Computed values

| Crystal | Symmetry | System | Functional | Remark | Result |
|---|---|---|---|---|---|
| YScN2 | Pmm2, no. 25 | - | hybrid DFT (HSE06) | - | calculated widest band gap in the vicinity of the Fermi level 1.022 eV; calculated energy separation between the highest filled and lowest empty states 1.022 eV |
| MnSn | P6/mmm, no. 191 | (10-11) facet, 10.6 Å film | DFT (r2SCAN) | - | specific surface energy 1.07 J m⁻² |
| CrAl4 | I4/m, no. 87 | (100) facet, 9.7 Å film | DFT-LDA | - | calculated E_gap 0.00 eV |
| Ba3Zn4Ga2 | C2/m, no. 12 | neutral missing zinc atom (VZn) (next to 2 Ga and 1 Zn), 27-atom cell | DFT (r2SCAN) | - | average displacement of first-nearest-neighbor atoms away from the defect site 0.326 angstrom; maximum host-atom displacement 0.437 angstrom |
| ScAu4 | C2/m, no. 12 | neutral missing gold atom (VAu), 30-atom cell, Sc-rich | DFT (PBEsol) | - | defect formation enthalpy ΔHf 0.55 eV |
| BeNa2SiSe4 | I-4 | - | DFT (PBEsol) | - | orientationally averaged electronic relative permittivity εr,∞ 5.474; isotropically averaged refractive index n(λ → ∞) 2.340; optical birefringence (extraordinary minus ordinary) -0.028 |
| ordered Cd0.125Zn0.875S0.75Te0.25 | Cm, no. 8 | bismuth substituting for tellurium (BiTe) (next to 1 Cd and 3 Zn), 1 in 4 | DFT (r2SCAN) | - | cell length a 13.81 angstrom; cell parameter along the b axis 7.880 angstrom; lattice constant c 6.592 angstrom; ⟨dNN⟩ (dopant site, 4-fold coordination) 2.651 angstrom; relative change in mean atomic volume 0.256 % |
| MnPd6Ni | P4/mmm, no. 123 | - | DFT (r2SCAN) | doubtful: the run may have ended in a false, metastable or unconverged electronic or spin state | lattice constant c 7.746 angstrom |
| Co3Ni2 | R-3m | (10-11) surface, 4.2 Å film | DFT-LDA | doubtful: it includes the strain energy of another functional's geometry | specific surface energy 3.36 J m⁻² |
| wurtzite-stannite Cu2CdSiS4 | - | sodium substituting for cadmium (NaCd), 1 in 4 | hybrid DFT (HSE06) | doubtful: it includes the strain energy of another functional's geometry | ΔE_sub 0.17 eV |
| ordered Li0.5Na0.5PbBr3 | R3, no. 146 | - | PET-OMat-S+D3(BJ) (machine-learned potential) | - | enthalpy of formation -1.42 eV atom⁻¹ |
| WFe2Ni | I-4m2, no. 119 | (100) facet, 7.2 Å film | optB86b-vdW | - | net magnetic moment μ 0.93 Bohr magnetons per atom |
| CaCu2Al | R3m | - | hybrid DFT (HSE06) | - | calculated E_gap 0.00 eV |
| Ti6IrGe2 | P-62m, no. 189 | neutral interstitial oxygen atom (O_i), 27-atom cell, from the pure elements | DFT-LDA | doubtful: it includes the strain energy of another functional's geometry | defect formation enthalpy ΔHf -4.76 eV |
| GaAl2AsSb2 | Cm, no. 8 | neutral antimony on the aluminum site (SbAl) (next to 1 As and 3 Sb), 36-atom cell | hybrid DFT (HSE06) | - | calculated widest band gap in the vicinity of the Fermi level 0.476 eV; calculated energy separation between the highest filled and lowest empty states 0.243 eV |
| Hf4SnAsN2 | P-6m2 | Zr substituting for Hf (site 2 of 2), 1 in 16 | DFT (r2SCAN) | - | cell length a 3.342 angstrom; lattice constant c 13.21 angstrom; ⟨dNN⟩ (dopant site, 3-fold coordination) 2.327 angstrom; relative change in mean atomic volume 0.316 % |
| ZrS2 (zirconium disulfide) | P63mc, no. 186 | - | r2SCAN+D3(BJ) | - | cell length a 3.676 angstrom; lattice constant c 11.80 angstrom |
| Sc4CuC2Sb | P-6m2, no. 187 | tin substituting for antimony (SnSb), 1 in 4 | DFT (r2SCAN) | doubtful: the cells may differ in a second way, such as a distortion that only some of them made, so their differences needn't come from the stated change | ⟨dNN⟩ (dopant site, 12-fold coordination) 3.245 angstrom |
| Na2LiAu3C6 | R32, no. 155 | - | PET-OMAD-S (machine-learned potential) | - | enthalpy of formation 0.35 eV atom⁻¹ |
| ZrMoS2Te2 | Cm, no. 8 | tantalum substituting for zirconium (TaZr), 16.7% Ta | r2SCAN+D3(BJ) | - | N(E) within ~0.4 eV of EF 0.580 states/eV per atom |
| RaAg2SnS4 | I222, no. 23 | neutral missing tin atom (VSn), 32-atom cell | DFT (r2SCAN) | - | average displacement of first-nearest-neighbor atoms away from the defect site 0.009 angstrom; maximum host-atom displacement 0.219 angstrom |
| Cd2Au2InSn | P-4m2, no. 115 | - | DFT (PBEsol) | - | V/N 22.8 Å3/atom |
| Sn2HgS3 | I4/mmm | (100) surface, 8.1 Å film | DFT (r2SCAN) | - | specific surface energy 0.04 J m⁻² |
| HfCu4Zn4 | I4/mmm, no. 139 | indium substituting for zinc (InZn), 1 in 12 | DFT (r2SCAN) | - | N(E) within ~0.4 eV of EF 0.307 states/eV per atom |